Relaxed structures from a DFT study of N2 adsorbed on Ru(0001) precovered with 5.9 CH3 per nm²

They can include metastable forms and reference structures, such as a clean host or a free molecule. Learned potentials proposed many of the starting structures, and made any amorphous part.

A slab (C6H18N2Ru64), relaxed in rev-vdW-DF2 with the first 32 atoms held:
90
Lattice="10.8425 0 0 -5.4212 9.3898 0 0 0 22.5" pbc="T T F"
Ru 0 1.565 6
Ru 2.711 1.565 6
Ru 5.421 1.565 6
Ru 8.132 1.565 6
Ru -1.355 3.912 6
Ru 1.355 3.912 6
Ru 4.066 3.912 6
Ru 6.777 3.912 6
Ru -2.711 6.26 6
Ru 0 6.26 6
Ru 2.711 6.26 6
Ru 5.421 6.26 6
Ru -4.066 8.607 6
Ru -1.355 8.607 6
Ru 1.355 8.607 6
Ru 4.066 8.607 6
Ru 1.355 0.783 8.138
Ru 4.066 0.783 8.138
Ru 6.777 0.783 8.138
Ru 9.487 0.783 8.138
Ru 0 3.13 8.138
Ru 2.711 3.13 8.138
Ru 5.421 3.13 8.138
Ru 8.132 3.13 8.138
Ru -1.355 5.477 8.138
Ru 1.355 5.477 8.138
Ru 4.066 5.477 8.138
Ru 6.777 5.477 8.138
Ru -2.711 7.825 8.138
Ru 0 7.825 8.138
Ru 2.711 7.825 8.138
Ru 5.421 7.825 8.138
Ru 0.015 1.559 10.271
Ru 2.721 1.554 10.274
Ru 5.414 1.56 10.254
Ru 8.146 1.575 10.265
Ru -1.344 3.899 10.26
Ru 1.35 3.912 10.273
Ru 4.075 3.904 10.264
Ru 6.788 3.908 10.254
Ru 0.01 6.248 10.257
Ru -2.712 6.253 10.266
Ru 2.711 6.262 10.265
Ru 5.43 6.271 10.261
Ru -4.071 8.608 10.271
Ru -1.339 8.617 10.268
Ru 1.357 8.602 10.26
Ru 4.08 8.593 10.272
Ru 1.368 0.783 12.323
Ru 6.799 0.762 12.317
Ru 9.451 0.752 12.323
Ru 5.465 3.138 12.326
Ru 2.717 3.168 12.319
Ru 8.099 3.163 12.338
Ru 6.764 5.434 12.334
Ru -1.353 5.517 12.317
Ru 1.405 5.475 12.345
Ru 4.037 5.468 12.318
Ru -2.676 7.807 12.312
Ru -0.023 7.788 12.335
Ru 2.701 7.872 12.336
Ru 4.052 0.812 12.372
Ru -0.006 3.112 12.439
Ru 5.458 7.825 12.376
C 8.081 0.016 14.046
C -1.342 7.001 14.046
C 6.772 3.897 14.08
C 2.729 4.741 14.056
N -0.072 3.096 14.377
H 7.178 0.54 14.463
H 8.974 0.522 14.493
C 3.729 0.947 14.493
H 5.879 3.369 14.502
H 7.667 3.392 14.524
H 2.712 3.713 14.495
H 6.752 4.93 14.511
H 1.845 5.276 14.497
H 3.633 5.255 14.479
H -1.352 5.98 14.507
H -0.424 7.505 14.458
H -2.213 7.554 14.476
C 5.658 7.931 14.516
H 2.637 8.372 14.483
H 2.69 0.714 14.793
H 3.975 1.942 14.893
H 6.45 7.271 14.903
H -4.971 8.957 14.863
H 4.394 0.213 14.976
H 4.703 7.611 14.963
N -0.111 3.099 15.505

A slab (C6H18N2Ru64), relaxed in rev-vdW-DF2 with the first 32 atoms held:
90
Lattice="10.8425 0 0 -5.4212 9.3898 0 0 0 22.5" pbc="T T F"
Ru 0 1.565 6
Ru 2.711 1.565 6
Ru 5.421 1.565 6
Ru 8.132 1.565 6
Ru -1.355 3.912 6
Ru 1.355 3.912 6
Ru 4.066 3.912 6
Ru 6.777 3.912 6
Ru -2.711 6.26 6
Ru 0 6.26 6
Ru 2.711 6.26 6
Ru 5.421 6.26 6
Ru -4.066 8.607 6
Ru -1.355 8.607 6
Ru 1.355 8.607 6
Ru 4.066 8.607 6
Ru 1.355 0.783 8.138
Ru 4.066 0.783 8.138
Ru 6.777 0.783 8.138
Ru 9.487 0.783 8.138
Ru 0 3.13 8.138
Ru 2.711 3.13 8.138
Ru 5.421 3.13 8.138
Ru 8.132 3.13 8.138
Ru -1.355 5.477 8.138
Ru 1.355 5.477 8.138
Ru 4.066 5.477 8.138
Ru 6.777 5.477 8.138
Ru -2.711 7.825 8.138
Ru 0 7.825 8.138
Ru 2.711 7.825 8.138
Ru 5.421 7.825 8.138
Ru -0.002 1.569 10.265
Ru 2.732 1.567 10.274
Ru 5.423 1.557 10.26
Ru 8.127 1.561 10.258
Ru -1.353 3.91 10.252
Ru 1.373 3.896 10.265
Ru 4.059 3.904 10.27
Ru 6.79 3.902 10.264
Ru -2.705 6.264 10.269
Ru -0.005 6.255 10.268
Ru 2.724 6.256 10.257
Ru 5.425 6.26 10.265
Ru -4.059 8.586 10.274
Ru -1.349 8.619 10.265
Ru 1.366 8.613 10.267
Ru 4.068 8.604 10.262
Ru 1.318 0.775 12.293
Ru 9.515 0.757 12.322
Ru 8.179 3.144 12.335
Ru -0.03 3.163 12.333
Ru 5.416 3.164 12.316
Ru -1.368 5.441 12.336
Ru 1.367 5.5 12.308
Ru 4.113 5.46 12.338
Ru 6.746 5.46 12.328
Ru 0.046 7.788 12.316
Ru 2.686 7.782 12.332
Ru 5.414 7.866 12.345
Ru 4.03 0.721 12.37
Ru 6.781 0.792 12.428
Ru 2.687 3.121 12.383
Ru -2.671 7.839 12.352
C 5.441 4.707 14.043
C -1.354 3.919 14.075
C 1.376 6.999 14.054
C 5.345 9.383 14.063
C -1.964 9.139 14.237
H -2.516 8.132 14.326
N 6.779 0.872 14.365
H 0.796 0.519 14.508
H 9.856 0.471 14.508
C 2.555 3.122 14.531
H -0.455 3.423 14.516
H 8.598 3.411 14.524
H 5.437 3.669 14.468
H -1.362 4.967 14.482
H 4.554 5.227 14.49
H 6.344 5.221 14.47
H 1.383 5.957 14.466
H 0.497 7.504 14.518
H 2.284 7.502 14.483
H 5.364 8.336 14.476
H 2.819 0.445 14.798
H -1.04 8.971 14.809
H 1.664 2.592 14.906
H 3.446 2.613 14.93
H 2.529 4.146 14.934
N 6.792 0.898 15.493

A slab (C6H18N2Ru64), relaxed in rev-vdW-DF2 with the first 32 atoms held:
90
Lattice="10.8425 0 0 -5.4212 9.3898 0 0 0 22.5" pbc="T T F"
Ru 0 1.565 6
Ru 2.711 1.565 6
Ru 5.421 1.565 6
Ru 8.132 1.565 6
Ru -1.355 3.912 6
Ru 1.355 3.912 6
Ru 4.066 3.912 6
Ru 6.777 3.912 6
Ru -2.711 6.26 6
Ru 0 6.26 6
Ru 2.711 6.26 6
Ru 5.421 6.26 6
Ru -4.066 8.607 6
Ru -1.355 8.607 6
Ru 1.355 8.607 6
Ru 4.066 8.607 6
Ru 1.355 0.783 8.138
Ru 4.066 0.783 8.138
Ru 6.777 0.783 8.138
Ru 9.487 0.783 8.138
Ru 0 3.13 8.138
Ru 2.711 3.13 8.138
Ru 5.421 3.13 8.138
Ru 8.132 3.13 8.138
Ru -1.355 5.477 8.138
Ru 1.355 5.477 8.138
Ru 4.066 5.477 8.138
Ru 6.777 5.477 8.138
Ru -2.711 7.825 8.138
Ru 0 7.825 8.138
Ru 2.711 7.825 8.138
Ru 5.421 7.825 8.138
Ru 0.003 1.567 10.256
Ru 2.715 1.558 10.264
Ru 5.418 1.567 10.261
Ru 8.139 1.568 10.268
Ru -1.338 3.904 10.285
Ru 1.349 3.899 10.264
Ru 4.083 3.897 10.272
Ru 6.777 3.909 10.256
Ru -2.715 6.257 10.269
Ru 0.005 6.268 10.26
Ru 2.723 6.263 10.254
Ru 5.435 6.261 10.258
Ru -4.074 8.604 10.266
Ru -1.331 8.604 10.276
Ru 1.353 8.604 10.255
Ru 4.079 8.596 10.267
Ru 1.387 0.779 12.325
Ru 4.035 0.768 12.345
Ru 6.796 0.751 12.328
Ru 9.451 0.763 12.318
Ru 2.727 3.165 12.324
Ru 8.107 3.155 12.338
Ru 4.04 5.449 12.313
Ru 6.773 5.433 12.336
Ru -1.32 5.504 12.336
Ru 1.402 5.457 12.312
Ru -2.722 7.873 12.306
Ru 2.689 7.866 12.327
Ru -0.018 3.1 12.382
Ru 5.455 3.128 12.353
Ru -0.017 7.747 12.371
Ru 5.416 7.8 12.436
C 2.674 0.064 14.046
C 2.773 4.68 14.048
C 2.665 9.382 14.046
C 6.785 3.918 14.071
H -1.216 5.894 14.332
C -0.533 6.81 14.259
H 2.788 3.625 14.439
N 5.403 7.727 14.368
H 7.183 0.516 14.465
H 8.982 0.496 14.487
H 1.797 0.608 14.485
H 3.592 0.554 14.475
C -0.138 3.038 14.533
H 5.88 3.395 14.486
H 7.671 3.408 14.521
H 6.772 4.952 14.505
H 1.89 5.162 14.521
H 3.676 5.176 14.49
H -2.795 8.425 14.475
H 2.642 8.351 14.486
H 0.38 6.517 14.799
H 0.72 2.479 14.939
H -1.055 2.553 14.901
H -0.11 4.057 14.944
H -1.067 7.556 14.864
N 5.392 7.687 15.497

A slab (C6H18N2Ru64), relaxed in rev-vdW-DF2 with the first 32 atoms held:
90
Lattice="10.8425 0 0 -5.4212 9.3898 0 0 0 22.5" pbc="T T F"
Ru 0 1.565 6
Ru 2.711 1.565 6
Ru 5.421 1.565 6
Ru 8.132 1.565 6
Ru -1.355 3.912 6
Ru 1.355 3.912 6
Ru 4.066 3.912 6
Ru 6.777 3.912 6
Ru -2.711 6.26 6
Ru 0 6.26 6
Ru 2.711 6.26 6
Ru 5.421 6.26 6
Ru -4.066 8.607 6
Ru -1.355 8.607 6
Ru 1.355 8.607 6
Ru 4.066 8.607 6
Ru 1.355 0.783 8.138
Ru 4.066 0.783 8.138
Ru 6.777 0.783 8.138
Ru 9.487 0.783 8.138
Ru 0 3.13 8.138
Ru 2.711 3.13 8.138
Ru 5.421 3.13 8.138
Ru 8.132 3.13 8.138
Ru -1.355 5.477 8.138
Ru 1.355 5.477 8.138
Ru 4.066 5.477 8.138
Ru 6.777 5.477 8.138
Ru -2.711 7.825 8.138
Ru 0 7.825 8.138
Ru 2.711 7.825 8.138
Ru 5.421 7.825 8.138
Ru 0.005 1.568 10.262
Ru 2.715 1.565 10.257
Ru 5.434 1.574 10.266
Ru 8.134 1.558 10.274
Ru -1.326 3.911 10.274
Ru 1.349 3.91 10.253
Ru 4.086 3.901 10.269
Ru 6.763 3.912 10.267
Ru -2.709 6.256 10.261
Ru -0.003 6.261 10.254
Ru 2.721 6.266 10.265
Ru 5.426 6.263 10.256
Ru -4.067 8.596 10.266
Ru -1.342 8.589 10.271
Ru 1.362 8.6 10.255
Ru 4.074 8.601 10.283
Ru 6.772 0.744 12.335
Ru 1.411 0.762 12.317
Ru 4.045 0.763 12.308
Ru 9.52 0.813 12.342
Ru 2.696 3.173 12.322
Ru 8.116 3.179 12.3
Ru 1.371 5.447 12.324
Ru 4.026 5.447 12.319
Ru -1.383 5.463 12.342
Ru 6.809 5.464 12.325
Ru 0.036 7.822 12.342
Ru 2.679 7.846 12.345
Ru -2.689 7.858 12.328
Ru -0.017 3.052 12.377
Ru 5.418 3.091 12.387
Ru 5.412 7.809 12.433
C 2.662 4.705 14.037
C -2.737 4.783 14.044
C 1.355 8.583 14.071
C -2.654 9.366 14.056
H 9.644 1.152 14.335
C -0.542 2.091 14.258
H 1.753 5.226 14.449
N 5.367 7.766 14.371
H -2.628 8.309 14.445
H 6.76 0.225 14.503
H 3.683 0.466 14.474
C 5.418 2.954 14.533
H 2.643 3.674 14.476
H 8.052 3.756 14.472
H 3.55 5.219 14.485
H -1.81 5.266 14.463
H 7.243 5.342 14.489
H 0.447 8.059 14.476
H 2.236 8.069 14.532
H 1.898 0.456 14.554
H 0.374 1.812 14.799
H 6.3 2.41 14.906
H 4.521 2.453 14.925
H -1.093 2.823 14.864
H 5.448 3.974 14.947
N 5.343 7.762 15.499
